DFT results

compound, case, method, remark, result
gas-phase reaction Fe(CO)4(PEt3) → Fe(CO)3(PEt3) + CO, -, PBE0-D3(BJ), -, "R(Fe-C_LG) in the reactant, LG = leaving group 1.767 Å; total Wiberg-Mayer bond order to the leaving ligand 0.83; relaxed force constant of the dissociating bond 328 N/m; net charge on the dissociating ligand in the undissociated reactant from Bader analysis -0.16 e; De (frozen fragment geometries) 267 kJ/mol"
gas-phase reaction Fe(CO)5 → Fe(CO)4 + CO, -, PBE0-D3(BJ), -, "R(Fe-C_LG) in the reactant, LG = leaving group 1.794 Å; total Wiberg-Mayer bond order to the leaving ligand 0.77; relaxed force constant of the dissociating bond 293 N/m; net charge on the dissociating ligand in the undissociated reactant from Bader analysis -0.11 e; De (frozen fragment geometries) 243 kJ/mol"
gas-phase reaction Fe(CO)4(SMe2) → Fe(CO)3(SMe2) + CO, -, PBE0-D3(BJ), -, "R(Fe-C_LG) in the reactant, LG = leaving group 1.780 Å; total Wiberg-Mayer bond order to the leaving ligand 0.80; relaxed force constant of the dissociating bond 292 N/m; net charge on the dissociating ligand in the undissociated reactant from Bader analysis -0.24 e; De (frozen fragment geometries) 231 kJ/mol"
gas-phase reaction Fe(CO)4 → Fe(CO)3 + CO, -, PBE0-D3(BJ), a ground state's spin is unsure, "R(Fe-C_LG) in the reactant, LG = leaving group 1.844 Å; total Wiberg-Mayer bond order to the leaving ligand 0.74; relaxed force constant of the dissociating bond 212 N/m; net charge on the dissociating ligand in the undissociated reactant from Bader analysis -0.19 e; De (frozen fragment geometries) 158 kJ/mol"
gas-phase reaction Fe(dmp)2 → Fe(dmp) + dmp, dmp: 3-dimethylaminopropyl, PBE0-D3(BJ), a ground state's spin is unsure, "R(Fe-C_LG) in the reactant, LG = leaving group 2.081 Å; R(Fe-N_LG) in the reactant, LG = leaving group 2.250 Å; total Wiberg-Mayer bond order to the leaving ligand 0.69; net charge on the dissociating ligand in the undissociated reactant from Bader analysis -0.55 e; De (frozen fragment geometries) 396 kJ/mol"